rutile (TiO2), interstitial Fe (Fe_i)
functional: r2SCAN meta-GGA
remark: may include the filling of a band
interstitial iron binding energy: -1.72 eV

intermetallic Pr3PdPt8 [R3m, No. 160]
functional: r2SCAN meta-GGA
shear modulus μ: 63 GPa
E-modulus: 167 GPa